compound	space group	system	theory	result
changchengite (BiIrS)	-	-	r2SCAN meta-GGA	net magnetic moment μ 0.0 μB per atom
Lu3InO6	C2/m	-	HSE06 hybrid DFT	average volume per atom 13 A^3/atom
hexagonal TlNiF3	P63/mmc	-	DFT (PBE)	average volume per atom 17 A^3/atom
orthorhombic PbCdOCl2	Pnma	-	r2SCAN meta-GGA	average volume per atom 22 A^3/atom
monoclinic Rb3Mg4Sb5O18	C2	non-spin-polarized	r2SCAN+rVV10	bulk modulus B 56 GPa
orthorhombic Y2MnCo2	Immm	-	r2SCAN meta-GGA	ΔHf -0.1 eV per atom
orthorhombic K2Li3InTe4	Pmc21	-	HSEsol	calculated band gap Eg 2.4 eV
rhombohedral LiSn2As2	R-3m	-	rev-vdW-DF2	average volume per atom 24 A^3/atom